compound; symmetry; theory; remark; energy of mixing from BP and GaP in the F-43m structure [meV/atom]
GaBP2; P-4m2; PET-OMAD-S (machine-learned potential); doubtful: the cell and its end members may not have kept one structure; 203.3